Computed values

According to r²SCAN, a Sn–Ca defect pair (Sn_{Ga}–Ca_{Ga}) in wurtzite gallium(III) nitride (q = 0) (remark: such values missed their lab check) has an initial-state N 1s binding-energy shift from the perfect crystal (one atom 4.5 Å from the defect's centre) of 0.13 eV.

At the r²SCAN level, a Mg–C defect pair (Mg_{B}–C_{B}) in c-boron nitride (q = 0) (remark: such values missed their lab check) shows an initial-state N 1s binding-energy shift from the perfect crystal (one atom 1.0 Å from the defect's centre) of -0.23 eV, an initial-state N 1s binding-energy shift from the perfect crystal (mean over 2 atoms 2.0 Å from the defect's centre) of 1.29 eV, an initial-state N 1s binding-energy shift from the perfect crystal (mean over 2 atoms 2.2 Å from the defect's centre) of -1.67 eV, an initial-state N 1s binding-energy shift from the perfect crystal (one atom 2.7 Å from the defect's centre) of 1.25 eV and an initial-state N 1s binding-energy shift from the perfect crystal (one atom 3.0 Å from the defect's centre) of -1.79 eV.

According to r²SCAN, Ge on Si's site next to Ti on Si's site in β-Si3N4 (space group P63/m) (charge 0) (remark: such values missed their lab check) has an initial-state N 1s binding-energy shift from the perfect crystal (one atom 0.9 Å from the defect's centre) of 0.09 eV, an initial-state N 1s binding-energy shift from the perfect crystal (one atom 2.2 Å from the defect's centre) of -0.36 eV, an initial-state N 1s binding-energy shift from the perfect crystal (one atom 2.3 Å from the defect's centre) of 0.14 eV, an initial-state Si 2p binding-energy shift from the perfect crystal (one atom 2.6 Å from the defect's centre, the lower in value of 2 sorts there) of -0.22 eV, an initial-state Si 2p binding-energy shift from the perfect crystal (one atom 2.6 Å from the defect's centre, the higher in value of 2 sorts there) of -0.09 eV and an initial-state N 1s binding-energy shift from the perfect crystal (one atom 2.7 Å from the defect's centre) of -0.25 eV.

According to r²SCAN, Y on Al's site next to interstitial N in wurtzite AlN (space group P63mc) (charge -3) (remark: such values missed their lab check) has an initial-state N 1s binding-energy shift from the perfect crystal (one atom 3.8 Å from the defect's centre) of -0.76 eV.